Calculated properties

r2SCAN+U gives triclinic Ti3Mn3Sb2O16 in No. 1 a ΔE_hull of 111 meV/atom, a density ρ of 4.78 g/cc and a ΔHf (incl. SOC) of -2.268 eV atom⁻¹. DFT (r2SCAN) predicts that D023 Al3Ti in No. 139 has a bulk elastic modulus of 116 GPa. Experiment gives Al3Ti (tI8, I4/mmm) a bulk modulus of 105.6 GPa (polycrystal, average of single-crystal constants).